Compound & Symmetry & System & Theory & Remark & Result \\
\hline
added Rh atom in a-Y$_{2}$Si$_{2}$O$_{7}$ & - & charge +2, Fermi level at mid-gap, mean over cells' lowest sites & DD-PBE0 on r2SCAN geometries & not checked against measurements; a learned potential made the glass & solution energy with a gas-phase Rh atom as reference -2.57 eV \\
amorphous In-Ga-Zn oxide (In:Ga:Zn = 5:1:3) & - & O atom (neighbours In at 2.09 Å (which has 5 O), In at 2.09 Å (4 O), In at 2.20 Å (6 O), Zn at 2.21 Å (5 O); 2.74 Å from the defect) at an O vacancy with one H 2.3 Å away (charge 0; as H on metal; the missing O was bonded to 3 In and 1 Zn; the metals nearest to the vacant site are In at 1.9 Å, In at 2.0 Å, In at 2.7 Å, Zn at 2.7 Å and In at 3.4 Å) & r2SCAN & not checked against measurements; a learned potential made the glass; the structure isn't a minimum in HSE06; this form is never the stable one in HSE06 & ¹⁷O isotropic hyperfine coupling constant -35.8 MHz; ¹⁷O hyperfine principal value (smallest in magnitude) -26.4 MHz; ¹⁷O hyperfine principal value (intermediate in magnitude) -26.6 MHz; principal value of A(¹⁷O) with the largest magnitude -54.4 MHz \\
diamond cubic Si & Fd-3m & Al on Si's site next to interstitial O, net spin 1 μB at charge 0 and 0 μB at charge -1 & HISS & one charge is never the lowest (negative U); from an extrapolated curve; such barriers missed their lab check, and real ones can be far lower & electron capture barrier E$_{b}$ (classical, CCD, initial charge state q = 0) 0.42 eV; Marcus barrier height for electron trapping at the defect with charge 0 0.49 eV; classical barrier to hole trapping by the defect in charge state -1, from configuration-coordinate curves 0.01 eV; activation barrier for capture of a hole at charge -1, Marcus model 0.00 eV \\
Co diffusion along the coherent interface of Cu(111) with two sheets of h-BN & - & matched at 1:1 surface cells, rotated by 0°, BN strained by 0.7% and 0.7% & rev-vdW-DF2 & the same calculation in r2SCAN missed its lab check; an idealized interface & Q ∥ [-101] (incl. any defect formation) 1.55 eV; Q ∥ [1-21] (incl. any defect formation) 1.55 eV; activation energy difference relative to bulk diffusion, along the easiest direction -0.56 eV; difference between grain-boundary and bulk activation energies plus segregation energy (lowest-barrier direction) -0.52 eV \\
clean Re(0001) & - & ordered monolayer of the amine C12H27N (R-NH2 → RNH2*, R = dodecyl), 3.81 molecules per nm², 1 per cell & BEEF-vdW on rev-vdW-DF2 geometries & not checked against measurements & SAM formation energy per molecule vs the unfunctionalized surface and gas-phase precursor (negative if exothermic) -1.39 eV; substrate workfunction (WF) before SAM deposition 5.24 eV \\
MoP & #187 & point defect In$_{\mathrm{P}}$, rich limits set by the pure elements or spontaneous vacancies, ignoring other compounds & RPBE on r2SCAN geometries & not checked against measurements & solution energy of In under Mo-rich conditions, relative to bulk In 2.28 eV; solution energy of In under P-rich conditions, relative to bulk In 3.54 eV \\
rutile GeO$_{2}$ & #136 & point defect Rh$_{\mathrm{Ge}}$, in its lowest form at each charge & DD-r2SCAN & the supercell may bias an open shell's anisotropy; not checked against measurements & lowest diagonal component of the elastic dipole tensor in its principal axes, for charge state +1 and a Fermi level at the valence band edge (positive if it swells the crystal) 3.8 eV; middle of the three eigenvalues of the elastic dipole P, charge state q = +1, Fermi level pinned at the VBM, P > 0 for expansion 6.0 eV; maximum principal elastic dipole, charge +1, E$_{F}$ − E$_{VBM}$ = 0 (positive for expansion) 10.1 eV \\
the reaction Al(N(CH3)2)3* → Al(N(CH3)2)2* + N(CH3)2* on Al/Sc-terminated Al3Sc(111) precovered with 3.4 N(CH3)2 per nm² & - & 2.03 nm² cell & rev-vdW-DF2 & this method missed its lab check on clean surfaces' barriers; the layer rearranges into a higher form than its reference, and a lower one may exist; it binds differently on the clean surface & ΔE$_{TS}$ relative to the clean surface (gas-phase reference for both) 1.52 eV \\
[CdBr(H$_{2}$O)$_{5}$]⁺ dissolved in water & - & distorted octahedral, singlet & B3LYP-D4/C-PCM with no outer waters & - & Cd-Br distance 2.617 angstrom; shortest Cd–O(water) distance 2.374 angstrom; longest Cd–O(aqua) distance 2.391 angstrom \\
amorphous In-Ga-Zn oxide (In:Ga:Zn = 2:3:1) & - & Ga atom (bonded to 5 O; 3.75 Å from the defect) at an O vacancy (charge 0; the missing O was bonded to 2 In, 1 Ga and 1 Zn; nearest metals Zn at 1.4 Å, In at 1.8 Å, In at 2.3 Å, Ga at 2.7 Å and Ga at 3.8 Å) & HSE06 on r2SCAN geometries & such values missed their lab check; a learned potential made the glass & nuclear quadrupole coupling constant C_Q of ⁷¹Ga -12.7 MHz \\
bilayer of PtSSe (S-Pt-Se from the bottom) on PtSSe (Se-Pt-S from the bottom) with its upper layer shifted 5/12 of the cell's long diagonal from AcB BaC stacking & - & sites lettered from the bottom, anions in capitals, AcB CbA is at 1/3 & r2SCAN+rVV10 & not checked against measurements & relative stacking energy, referenced to AcB CbA 7.25 meV per unit cell; interlayer spacing d (between the facing atomic planes) 3.034 angstrom \\
SiGe (F-43m) with Se on 3.12% of the Si sites (7.3×10²⁰ cm⁻³) & - & ordered alloy, periodic array of neutral dopants, at the undoped r2SCAN lattice, site symmetry -43m, no spin-orbit coupling & HSE06 on r2SCAN geometries & not checked against measurements; its carriers are neither clearly free nor bound & zone-folding-corrected conduction-band group velocity relative to the undoped band's, at the Fermi level that one electron per dopant would give 0.96; spectral weight of the unfolded conduction band at the hypothetical E$_{F}$ for n = N$_{dopant}$ 63 %; Se character of the conduction band at the Fermi level corresponding to one electron per dopant 4.4 %; projected weight of the undoped conduction band on the atom to be replaced, at the level one electron per dopant would reach 1.4 % \\
α-GaN & - & V$_{\mathrm{N}}$–P$_{\mathrm{N}}$, charge -1, Cs symmetry & r2SCAN & - & mean P–Ga distance (defect P to 4 Ga neighbours) 2.246 angstrom; net spin magnetic moment 0 Bohr magnetons \\
pristine β-Ga$_{2}$O$_{3}$(010) & - & band of the Mo-O stretch of O bonded to two Ga and Mo (mixed with the Ga-O stretch of O bonded to two Ga and Mo; skeletal bend at Ga bonded to five O; one mode per cell) at the reacting site after the step MoO2Cl2 → MoO2Cl* + Cl*, 1.4 nm² cell & PBEsol & not checked against measurements; other bonds also changed, which the equation doesn't show; the product may have lower forms & surface-normal component of the infrared intensity per cell 18 km/mol \\
reconstructed m-HfO$_{2}$(001), clean until 2.8 O per nm² were replaced by S & - & recoil ejection of S from the surface, kick along the outward normal to the S atom, which has 2 S-Hf bonds to the surface and is outermost, 1.06 nm² cell at 0 K, one trajectory after a recoil of 8.662 eV & r2SCAN molecular dynamics & - & maximum attractive force on the departing S atom 4.14 eV/Å; S height change z − z$_{0}$ at the peak restoring force 1.16 angstrom; ejection angle from the surface normal as the S clears the surface 12 degrees; in-plane kinetic energy of S on leaving the surface 0.03 eV; lattice kinetic energy as the departing S atom clears the slab 0.21 eV; maximum slab-atom displacement d$_{max}$ as the S clears the surface 0.19 angstrom \\
HfN & #225 & P at a vacancy trap on the Hf sublattice, P next to 1 N, including the vacancy's formation, P taken from PH3 with release of H2, removed Hf referred to the pure element & r2SCAN+rVV10 on rescaled r2SCAN geometries & not checked against measurements & heat of solution without zero-point correction 5.12 eV; E$_{sol}$ incl. r2SCAN ZPE 4.94 eV \\